When the (010) surface of η-AuSn4 (Ccce) (11.8 Å film) is calculated with PBEsol, the average nearest-neighbor distance is 2.834 Å, the separation of the film's two opposite outermost atomic planes is 8.746 Å and the shortest interatomic distance is 2.795 Å.

When the (0001) face of Na3As-type Rb3As (P6_3/mmc) (10.9 Å slab) is calculated with PBE, the average nearest-neighbor distance is 3.627 Å, the separation of the film's two opposite outermost atomic planes is 9.253 Å and the shortest interatomic distance is 3.565 Å.

We ran PBE+D3(BJ) on a sheet of Bi2SeTe2 (R3m) (2 layers) and found that its average nearest-neighbor distance is 3.018 Å, its thickness t measured between outermost atomic centres is 17.32 Å and its mean interlayer distance is 9.905 Å.

When the (100) face of PbSbO2Br (I4mm) (5.9 Å slab) is calculated with PBE, the average nearest-neighbor distance is 2.359 Å, the separation of the film's two opposite outermost atomic planes is 4.203 Å and the shortest interatomic distance is 1.990 Å.

When the (100) face of alpha-ZrSi (Pnma) (6.9 Å slab) is calculated with PBEsol, the average nearest-neighbor distance is 2.547 Å, the separation of the film's two opposite outermost atomic planes is 5.365 Å and the shortest interatomic distance is 2.424 Å.

When the (11-20) surface of TiNbC2 (R-3m) (6.2 Å film) is calculated with PBEsol, the average nearest-neighbor distance is 2.074 Å, the separation of the film's two opposite outermost atomic planes is 4.593 Å and the shortest interatomic distance is 2.036 Å.

We ran PBE on the (100) surface of Hf4CN (Cmmm) (7.6 Å film) and found that its average nearest-neighbor distance is 2.233 Å, its separation of the film's two opposite outermost atomic planes is 6.522 Å and its shortest interatomic distance is 2.194 Å.

We ran PBEsol on the (11-20) surface of Zn5SSe2Te2 (R3m) (8.1 Å film) and found that its average nearest-neighbor distance is 2.417 Å, its separation of the film's two opposite outermost atomic planes is 7.078 Å and its shortest interatomic distance is 2.255 Å.

When the (10-10) face of Cs2MgCdBr6 (P-3m1) (19.7 Å slab) is calculated with r2SCAN, the average nearest-neighbor distance is 2.912 Å, the separation of the film's two opposite outermost atomic planes is 17.74 Å and the shortest interatomic distance is 2.667 Å.

When the (110) face of zinc-blende TiC (F-43m) (8.3 Å slab) is calculated with PBEsol, the average nearest-neighbor distance is 1.980 Å, the separation of the film's two opposite outermost atomic planes is 6.496 Å and the shortest interatomic distance is 1.960 Å.

When the (001) face of Ag4WO4 (I4/mmm) (4.8 Å slab) is calculated with r2SCAN, the average nearest-neighbor distance is 2.106 Å, the separation of the film's two opposite outermost atomic planes is 2.695 Å and the shortest interatomic distance is 1.882 Å.

We ran PBE+D3(BJ) on a 2D form of VS2 (P-3m1) (4-layer stack) and found that its average nearest-neighbor distance is 2.337 Å, its thickness t measured between outermost atomic centres is 19.82 Å and its mean interlayer distance is 5.617 Å.